DFT results

r2SCAN+rVV10 run on tetragonal (P42/nmc) phase of ZrO2 doped with Ni on 9.38% of cation sites, with 4.69% of the O sites vacant for charge compensation, zero pressure, one Zr29Ni3O61 SQS finished: ECN(Ni) = 4.5, mean bond length at Ni sites = 2.044 Å, ECN(Zr) = 6.8, mean bond length at Zr sites = 2.151 Å, ECN(O) = 3.4, mean bond length at O sites = 2.144 Å
r2SCAN+rVV10 run on Ni-substituted polar orthorhombic HfO2 with Ni on 6.25% of cation sites and 3.12% of the O sites vacant to compensate it, zero pressure, one Hf30Ni2O62 SQS finished: ECN(Ni) = 4.9, mean bond length at Ni sites = 2.045 Å, ECN(Hf) = 6.6, mean bond length at Hf sites = 2.124 Å, ECN(O) = 3.4, mean bond length at O sites = 2.119 Å